First-principles data

Mg2Zn3Al2 (C2/m, monoclinic)
functional: DFT-r2SCAN
Drude plasma frequency: 8.48 eV
vF,rms: 12.3 ×10⁵ m/s
figure of merit ρ0λ: 8.78 ×10⁻¹⁶ Ω m²
minimum plasma frequency: 7.58 eV
ħω_p (max): 9.14 eV
ρ × λ (best axis): 7.84 ×10⁻¹⁶ Ω m²

Sc5Ir2Ga5 (Immm, orthorhombic)
functional: DFT-r2SCAN
Drude plasma frequency: 2.33 eV
vF,rms: 2.49 ×10⁵ m/s
figure of merit ρ0λ: 25.3 ×10⁻¹⁶ Ω m²
minimum plasma frequency: 2.07 eV
ħω_p (max): 2.58 eV
ρ × λ (best axis): 21.7 ×10⁻¹⁶ Ω m²

Ag2SbTeS4 (C2/c, monoclinic)
functional: DFT-r2SCAN
Drude plasma frequency: 2.44 eV
vF,rms: 3.60 ×10⁵ m/s
figure of merit ρ0λ: 32.2 ×10⁻¹⁶ Ω m²
minimum plasma frequency: 2.00 eV
ħω_p (max): 2.83 eV
ρ × λ (best axis): 24.6 ×10⁻¹⁶ Ω m²

Nb6Mo5Fe (Immm)
functional: DFT-r2SCAN
Drude plasma frequency: 4.71 eV
vF,rms: 4.95 ×10⁵ m/s
figure of merit ρ0λ: 12.0 ×10⁻¹⁶ Ω m²
minimum plasma frequency: 4.09 eV
ħω_p (max): 5.38 eV
ρ × λ (best axis): 9.63 ×10⁻¹⁶ Ω m²

Mg8RuZn2 (C2/m, monoclinic)
functional: DFT-r2SCAN
Drude plasma frequency: 4.50 eV
vF,rms: 5.79 ×10⁵ m/s
figure of merit ρ0λ: 15.0 ×10⁻¹⁶ Ω m²
minimum plasma frequency: 3.60 eV
ħω_p (max): 4.91 eV
ρ × λ (best axis): 13.0 ×10⁻¹⁶ Ω m²

Cu2SbTe (P-6m2)
functional: DFT-r2SCAN
Drude plasma frequency: 7.35 eV
vF,rms: 9.95 ×10⁵ m/s
figure of merit ρ0λ: 9.38 ×10⁻¹⁶ Ω m²
minimum plasma frequency: 6.94 eV
ħω_p (max): 8.11 eV
ρ × λ (best axis): 7.95 ×10⁻¹⁶ Ω m²

CaMg4Zn2 (R-3m, rhombohedral)
functional: DFT-r2SCAN
Drude plasma frequency: 5.51 eV
vF,rms: 7.32 ×10⁵ m/s
figure of merit ρ0λ: 12.8 ×10⁻¹⁶ Ω m²
minimum plasma frequency: 4.61 eV
ħω_p (max): 5.91 eV
ρ × λ (best axis): 11.3 ×10⁻¹⁶ Ω m²

Ra2YIrO6 (Fm-3m, cubic)
functional: DFT-r2SCAN
Drude plasma frequency: 1.50 eV
vF,rms: 2.02 ×10⁵ m/s
figure of merit ρ0λ: 48.4 ×10⁻¹⁶ Ω m²
spin polarization P of the electric current: -100 %

LiSn (P2/m, monoclinic)
functional: DFT-r2SCAN
Drude plasma frequency: 6.50 eV
vF,rms: 11.3 ×10⁵ m/s
figure of merit ρ0λ: 13.9 ×10⁻¹⁶ Ω m²
minimum plasma frequency: 4.41 eV
ħω_p (max): 7.87 eV
ρ × λ (best axis): 10.1 ×10⁻¹⁶ Ω m²

YNi2Ge (Pnma, orthorhombic)
functional: DFT-r2SCAN
Drude plasma frequency: 2.29 eV
vF,rms: 2.65 ×10⁵ m/s
figure of merit ρ0λ: 27.6 ×10⁻¹⁶ Ω m²
minimum plasma frequency: 1.68 eV
ħω_p (max): 2.97 eV
ρ × λ (best axis): 16.8 ×10⁻¹⁶ Ω m²

Ca6Pd2Ga (Immm, orthorhombic)
functional: DFT-r2SCAN
Drude plasma frequency: 2.43 eV
vF,rms: 3.34 ×10⁵ m/s
figure of merit ρ0λ: 31.3 ×10⁻¹⁶ Ω m²
minimum plasma frequency: 1.81 eV
ħω_p (max): 3.10 eV
ρ × λ (best axis): 21.7 ×10⁻¹⁶ Ω m²

SrScIr4 (F-43m, cubic)
functional: DFT-r2SCAN
Drude plasma frequency: 3.49 eV
vF,rms: 2.95 ×10⁵ m/s
figure of merit ρ0λ: 13.4 ×10⁻¹⁶ Ω m²

Y2Ni2Ge3 (Cmcm)
functional: DFT-r2SCAN
Drude plasma frequency: 2.24 eV
vF,rms: 2.67 ×10⁵ m/s
figure of merit ρ0λ: 30.2 ×10⁻¹⁶ Ω m²
minimum plasma frequency: 1.79 eV
ħω_p (max): 2.79 eV
ρ × λ (best axis): 21.6 ×10⁻¹⁶ Ω m²

LaMg4Pd (Pmma, orthorhombic)
functional: DFT-r2SCAN
Drude plasma frequency: 3.26 eV
vF,rms: 3.63 ×10⁵ m/s
figure of merit ρ0λ: 18.6 ×10⁻¹⁶ Ω m²
minimum plasma frequency: 2.69 eV
ħω_p (max): 3.83 eV
ρ × λ (best axis): 14.5 ×10⁻¹⁶ Ω m²

ScCoNiB2 (I-4m2, tetragonal)
functional: DFT-r2SCAN
Drude plasma frequency: 5.32 eV
vF,rms: 5.52 ×10⁵ m/s
figure of merit ρ0λ: 10.0 ×10⁻¹⁶ Ω m²
minimum plasma frequency: 4.60 eV
ħω_p (max): 6.53 eV
ρ × λ (best axis): 6.88 ×10⁻¹⁶ Ω m²

Sc3Pd12Sb (P4/mmm, tetragonal)
functional: DFT-r2SCAN
Drude plasma frequency: 3.12 eV
vF,rms: 3.98 ×10⁵ m/s
figure of merit ρ0λ: 23.5 ×10⁻¹⁶ Ω m²
minimum plasma frequency: 2.55 eV
ħω_p (max): 3.37 eV
ρ × λ (best axis): 21.1 ×10⁻¹⁶ Ω m²